Computed values

crystal	system	method	remark	result
hydroxylated hexagonal La2O3(0001), with 10.0 OH per nm²	F atom (in F5W; bonded to W, and to La of the surface) of the adsorbed product of the step O-H* + WF6 → O-WF5* + HF, coverage 0.83 per nm²	r2SCAN+rVV10	one of several forms of this termination; the surface is metastable, as it has a lower form; the product may have lower forms	bond length F-W 2.09 Å; bond length F-La (to the surface) 2.52 Å; height above the adsorbate-free surface's top heavy atom 0.4 Å
AlN(101̄0) with coadsorbed NH₂ and H, one on each first-layer Al and N atom, respectively	F atom (in F5W; bonded to W; accepting an H bond from N) of reacted WF6 (split into F5H2NW (with NH2 from the slab, on N) and F (on Al)), 1.08 nm⁻² coverage	r2SCAN+rVV10	other products may be lower	bond length F-W 1.88 Å; hydrogen-bond length from H to its acceptor (accepted from N) 2.06 Å; height above the adsorbate-free surface's top heavy atom 0.6 Å